Crystal & Space group & System & Method & Remark & Lowest empty surface level below the bottom of the conduction band [eV] & Isotropic part of the surface stress tensor (positive for tension) [N/m] \\
\hline
monoclinic Ba2SrTeO6 & C2/m, No. 12 & (20-1) slab, top layer a half-occupied layer of Sr, then BaO2 & r2SCAN & - & 1.67 & 1.3 \\
orthorhombic LuBiO3 & Pnma, No. 62 & (010) slab, top layer a half-occupied layer of BiO, then O & r2SCAN & - & 0.13 & 1.5 \\
orthorhombic Li2MnSiO4 & Pmn21, No. 31 & (110) slab, top layer Mn, then O & r2SCAN+U & - & 0.65 & -0.2 \\
orthorhombic FeSeS & Pmn21, No. 31 & (010) slab, top layer Se, then Fe & r2SCAN & - & 0.83 & 1.6 \\
monoclinic MgFeSi2O6 & C2/c, No. 15 & (001) slab, top layer O, then O, O and Si & r2SCAN+U & - & 0.59 & 2.7 \\
Sr2CrN3 & P-1 & (110) surface, ending in Sr over 2 N & r2SCAN & The ionisation energy lies outside the usual range, so it may be wrong & 0.51 & 0.5 \\
triclinic CuWO4 & P-1, No. 2 & (001) slab, top layer O, then Cu & r2SCAN & - & 0.78 & 0.6 \\
K3BP2 & C2/c & (001) surface, ending in K over P & r2SCAN+rVV10 & - & 0.38 & 0.2 \\
Tutton salt Rb2Mn(SO4)2·6H2O & - & (10-2) slab, top layer H, then H and H & r2SCAN+U & - & 0.11 & 0.4 \\
orthorhombic Hf3O3N2 & Cmcm, No. 63 & (010) slab, top layer 2 O, then 2 Hf & r2SCAN & - & 0.31 & -0.1 \\
monoclinic PdH2S4O14 & P21/c, No. 14 & (001) slab, top layer O, then O and O & r2SCAN+rVV10 & - & 0.50 & 0.5 \\
delafossite CuInO2 & R-3m, No. 166 & (11-20) slab, top layer CuInO2, then CuInO2 & r2SCAN & - & 0.24 & 0.7 \\
monoclinic Li3Ba2NbN4 & C2/c, No. 15 & (100) slab, top layer Li, then Ba & r2SCAN & - & 1.05 & 0.4 \\
Cu3Mo2O9 & P-1 & (121) surface, ending in half a plane of O over Cu & r2SCAN & - & 0.22 & -0.4 \\